At the HISS level, CsCoO2 (space group P4/nmm, No. 129) (remark: not the ground state) shows a volume of 17.7 Å³/atom.

According to PET-MAD-S 1.6 (machine-learned potential), Sr2MgGa7 (space group C222, No. 21) has a volume of 21.3 Å³/atom.

According to rVV10, CoTeI (space group Pmmn, No. 59) has a volume of 27.0 Å³/atom.

At the AM05 level, Ti2Ru3Al (space group P4/mmm, No. 123) shows a volume of 13.8 Å³/atom.

At the DFT (PBEsol) level, Mg4ZnTe5 (space group R3m) shows a volume of 32.2 Å³/atom.

At the DFT (PBEsol) level, Sr3CuAg2As3 (space group R32) (-3% biaxial strain in the (10-10) plane) shows a volume of 22.6 Å³/atom.

According to DFT (PBEsol), InBr2I (space group P63/mmc, No. 194) has a volume of 45.3 Å³/atom.

At the r2SCAN meta-GGA level, CdN6 (space group C2, No. 5) (-1.2% uniaxial strain along [100]) shows a volume of 14.2 Å³/atom.

At the MACE-MPA-0 (machine-learned potential) level, WNbMo3 (space group R3m) shows a volume of 16.2 Å³/atom.

According to r2SCAN meta-GGA, ordered K1.5Rb0.5Sn0.5Ge0.5As2 (space group P1, No. 1) has a volume of 33.2 Å³/atom.

According to r2SCAN+rVV10, LaNi4Si (space group Cmmm, No. 65) has a volume of 14.0 Å³/atom.

At the r2SCAN meta-GGA level, ordered InAs0.5P0.25Sb0.25 (space group I-4, No. 82) (+2% biaxial strain in the (001) plane) shows a volume of 29.8 Å³/atom.